{"compound": "O2/Os(0001) system at 1/4 ML O precoverage", "method": "the mean of r2SCAN and BEEF-vdW", "Ea for O2 dissociation [eV]": 0.00, "energy of dissociative adsorption of O2 [eV]": -4.02, "electron work function prior to the arrival of O2 [eV]": 5.46}
{"compound": "Σ17(410) copper grain boundary with carbon in interstice 2, carbon replacing the host atom at the spacious site and sulfur replacing the one at the compact site", "method": "r²SCAN", "E_seg per defect [eV]": -1.33, "interfacial energy of the grain boundary [J/m²]": -1.45, "grain-boundary free volume [Å]": 1.46, "area-specific resistance [fΩ m²]": 1.237}
{"compound": "B hopping along Si⁴⁺-O-Si⁴⁺ in amorphous SiO2, model A (across 1: Si-O-Si 119°)", "method": "HSE", "migration barrier height ΔEm [eV]": 0.9}
{"compound": "a-Mo0.33Si0.67/Si (contact sample 2, dopant: Sn_Si, plane 4, site 1, NN: 4 Si)", "method": "r²SCAN", "ΔV on dopant incorporation [Å³]": 9.37, "residual energy following removal of the dopant impurity [eV]": -0.0015, "absolute residual volume change after dopant removal [Å³]": 1.5}
{"compound": "Si⁰–Si²⁺–O pathway for silicon migration (entry 20, Si–Si distance of 2.36 Å and Si–O–Si angle of 139°) in model A of the interface between (001) silicon and SiO2", "method": "HSE06 (VASP, on relaxed structures, arrangements: 3, mesh: 4)", "formation energy E_f relative to the atom in bulk crystalline Si [eV]": 4.14}
{"compound": "Ga for Si in plane 2 (site 2, with 2 Ge and 2 Si as neighbours) at a contact of amorphous Ti0.50(Si,Ge)0.50 on Si0.5Ge0.5, sample 3", "method": "r2SCAN (VASP, unrelaxed, k points: 4)", "segregation energy relative to the bulk [eV]": -0.3, "change in electron barrier height (ΔΦB,n) [eV]": 0.300}
{"compound": "amorphous Ti0.62(Si,Ge)0.38 contact on Si0.5Ge0.5 (sample 4) with S next to 4 Ti, 2 Ge and 1 Si atoms at void site 1 of the film", "method": "HSE06 + spin-orbit coupling", "segregation energy relative to the bulk [eV]": -2.78, "change in electron barrier height (ΔΦB,n) [eV]": 0.059}
{"compound": "carbon diffusion via Si⁰-Si³⁺-O in Si(110)/SiO2 interface model G (entry 17, d(Si-Si) = 2.33 Å, ∠Si-O-Si = 136°)", "method": "HSE06 (VASP, on relaxed structures, repeats: 1x2x1)", "formation energy E_f relative to the atom in bulk crystalline Si [eV]": 0.59}
{"compound": "Mo Σ9(221) GB with interstitial S at site 2", "method": "r2SCAN (our DFT code, on a learned potential's structure, mesh ang: 32)", "E_seg per defect [eV]": -2.88}
{"compound": "Ru(11-23) GB", "method": "r2SCAN (our DFT code, on a learned potential's structure, cutoff ev: 500, lead ang: 30, mesh ang: 28, transmission mesh ang: 130)", "area-specific resistance [fΩ m²]": 0.615}
{"compound": "wide model 3 of the a-Ti0.50(Si,Ge)0.50/Si0.5Ge0.5 interface with Se_Ge in plane 4 (site 7, first shell of 1 Ge and 3 Si)", "method": "HSE06 + spin-orbit coupling", "segregation energy relative to the bulk [eV]": -1.58, "change in electron barrier height (ΔΦB,n) [eV]": -0.425}
{"compound": "Cu Σ9(221) GB with interstitial C (site 1) and substitutional O (large-volume site)", "method": "r²SCAN", "E_seg per defect [eV]": -0.89, "interfacial energy of the grain boundary [J/m²]": -0.63, "grain-boundary free volume [Å]": 1.15}